Calculated properties

[DFT-r2SCAN] C at the fcc Ir Σ7 (321)[-111] symmetric tilt GB, one solute atom per 0.83 nm² (remark: not checked against measurements): free-surface segregation energy from an interstitial site in bulk Ir (negative if bound) (solute at its most stable site on either fracture surface) = -2.61 eV